DFT results

InGaZnO₄ quenched into the amorphous state at 3 K ps⁻¹, interstitial H (charge 0; as H on metal; nearest metals In at 2.0 Å, Ga at 2.1 Å, Ga at 2.7 Å, Ga at 2.7 Å and In at 2.8 Å) | HSE06 (remark: not checked against measurements; a learned potential made the glass; the structure isn't a minimum in HSE06) | ½[ε(q+1/q) − ε(q/q−1)], positive if this form is never stable, counting only the hydride at -1 2.45 eV